Simulation summary

In3GaAs3Sb in Cm
functional: rVV10
remark: doubtful: it includes the strain energy of another functional's geometry
formation energy: -0.15 eV per atom

Ni5Cu in P4/mmm
functional: PET-OMat-S (machine-learned potential)
formation energy: 0.01 eV per atom

kesterite Cu2CdGeSe4
functional: DFT-LDA
formation energy: -0.30 eV per atom

CoNi2InSb in P3m1
functional: hybrid DFT (HSE06)
remark: doubtful: it includes the strain energy of another functional's geometry
formation energy: 0.09 eV per atom

ZrSnPtS6 in Cm
functional: rVV10
formation energy: -0.86 eV per atom

MnZnSi in P4/nmm
functional: DFT-LDA
remark: not the ground state; doubtful: it includes the strain energy of another functional's geometry
formation energy: -0.11 eV per atom

Ba2Ag2Bi2Se5S in Pm
functional: MACE-MPA-0+D3(BJ) (machine-learned potential)
formation energy: -0.93 eV per atom

CuAlSe2 in P42/m
functional: DFT (PBEsol)
formation energy: -0.47 eV per atom

BeZn5O6 in P31m
functional: DFT (PBEsol)
formation energy: -1.67 eV per atom

Y3ZrO in Pm-3m
functional: LAK
formation energy: -1.12 eV per atom

BaBe2As2 in I4/mmm
functional: DFT (PBEsol)
formation energy: -0.65 eV per atom

Nb2Pd2LiAg in Amm2
functional: DFT-LDA
formation energy: -0.01 eV per atom

Ga4AlNSb4 in R3m
functional: DFT (PBEsol)
formation energy: 0.09 eV per atom

Ti4ZnInC2 in P-6m2
functional: DFT-LDA
formation energy: -0.67 eV per atom

TlGa4AlSb6 in P3m1
functional: r2SCAN+D3(BJ)+SOC
formation energy: -0.14 eV per atom

SnZr3STe7 in P3m1
functional: DFT-LDA
formation energy: -0.77 eV per atom